r²SCAN gives Sc2Ta3Hg2GaB10 (space group P3m1) a density of 9.74 g/cm³, an energy above competing phases of 157 meV/atom, a cohesive energy of 6.03 eV/atom and a states at Fermi level of 0.29 per eV per atom. r²SCAN+D4 gives GaSi$_{7}$Te$_{2}$ (space group Cmc2$_{1}$) a density of 3.56 g/cm³. r²SCAN predicts that Ga$_{2}$Nb$_{3}$O$_{8}$ (space group P6$_{3}$mc) has a density of 6.18 g/cm³, an energy above competing phases of 92 meV/atom, a cohesive energy of 6.05 eV/atom and a states at Fermi level of 0.28 per eV per atom. r²SCAN gives AlZr$_{3}$Ti$_{5}$WO$_{20}$ (space group P$\bar{1}$) a density of 5.48 g/cm³, an energy above competing phases of 22 meV/atom and a cohesive energy of 6.93 eV/atom. r²SCAN predicts that Zr$_{3}$AlGe$_{2}$Si$_{3}$ (space group Cmcm) has a density of 5.61 g/cm³. r²SCAN predicts that KNa$_{2}$Cu$_{2}$AgP$_{2}$ (space group C2/m) has a density of 3.85 g/cm³, an energy above competing phases of -2 meV/atom and a cohesive energy of 2.97 eV/atom. r²SCAN+rVV10 predicts that BaLa2Ga5 (space group R-3m) has a density of 5.86 g/cm³, an energy above competing phases of 12 meV/atom, a cohesive energy of 3.96 eV/atom and a states at Fermi level of 0.56 per eV per atom. r²SCAN+rVV10 predicts that alpha-quartz-type GaAsO4 (space group P3121) has a density of 4.34 g/cm³, an energy above competing phases of 9 meV/atom and a cohesive energy of 4.60 eV/atom. Experimentally, GaAsO4 (P3121) has a density of 4.2 g/cm³ (hexagonal). r²SCAN+rVV10 predicts that Li11Hg4Sn4SbTe20 (space group I-4) has a density of 5.21 g/cm³, an energy above competing phases of 33 meV/atom and a cohesive energy of 2.74 eV/atom. r²SCAN gives La$_{4}$CuAlAs$_{2}$F$_{2}$ (space group P6$_{3}$/mmc) a density of 5.77 g/cm³, a cohesive energy of 5.08 eV/atom and a states at Fermi level of 0.706 per eV per atom. r²SCAN+rVV10 predicts that ordered MgBeTe$_{1.5}$Se$_{0.5}$ (space group C2) has a density of 4.26 g/cm³, an energy above competing phases of 59 meV/atom and a cohesive energy of 3.51 eV/atom. r²SCAN predicts that Rb$_{2}$BaAu$_{4}$ (space group Immm) has a density of 7.98 g/cm³, an energy above competing phases of 44 meV/atom, a cohesive energy of 2.95 eV/atom and a states at Fermi level of 0.39 per eV per atom. r²SCAN+D4 predicts that GeSiSe$_{3}$ (space group P2$_{1}$/c) has a density of 4.35 g/cm³ and an energy above competing phases of 40 meV/atom. r²SCAN predicts that ordered Hg$_{0.2}$Cd$_{0.8}$O (space group I4/m) has a density of 9.12 g/cm³, an energy above competing phases of 46 meV/atom, a cohesive energy of 2.94 eV/atom and a states at Fermi level of 0.07 per eV per atom. r²SCAN predicts that SrRhSn$_{4}$ (space group Cmcm) has a density of 7.37 g/cm³, an energy above competing phases of 31 meV/atom, a cohesive energy of 3.82 eV/atom and a states at Fermi level of 0.41 per eV per atom. r²SCAN+rVV10 predicts that LaTa3W3MoS14 (space group P-6) has a density of 6.51 g/cm³ and a cohesive energy of 5.89 eV/atom. r²SCAN gives delafossite CuCoO$_{2}$ (space group R$\bar{3}$m) a density of 6.56 g/cm³, an energy above competing phases of -57 meV/atom and a cohesive energy of 4.69 eV/atom. r²SCAN predicts that V2Ni2Pt (space group Immm) has a density of 11.03 g/cm³, a cohesive energy of 5.22 eV/atom and a states at Fermi level of 0.797 per eV per atom. r²SCAN predicts that Ca$_{5}$Mg$_{4}$(AsO$_{4}$)$_{6}$ (space group I4$_{1}$22) has a density of 3.99 g/cm³, an energy above competing phases of -25 meV/atom and a cohesive energy of 5.04 eV/atom. r²SCAN+rVV10 gives GaTeI (space group Pnma) a density of 5.15 g/cm³, an energy above competing phases of -37 meV/atom and a cohesive energy of 2.82 eV/atom. When GaTeI (phase not stated) is measured, the density is 4.75 g/cm³. r²SCAN predicts that B$_{13}$C$_{3}$N$_{12}$ (space group P$\bar{3}$m1) has a density of 2.17 g/cm³, an energy above competing phases of 38 meV/atom and a cohesive energy of 6.89 eV/atom. optB86b-vdW gives Ru$_{11}$TcO$_{47}$Br (space group P1) a density of 3.46 g/cm³ and an energy above competing phases of 31 meV/atom. r²SCAN+rVV10 predicts that Ti$_{3}$Si$_{3}$TeSe$_{2}$ (space group Cmm2) has a density of 5.26 g/cm³, an energy above competing phases of 13 meV/atom, a cohesive energy of 4.98 eV/atom and a states at Fermi level of 0.20 per eV per atom. r²SCAN gives BeAl4B2O10 (space group P-1) a density of 3.75 g/cm³, an energy above competing phases of 71 meV/atom and a cohesive energy of 6.47 eV/atom.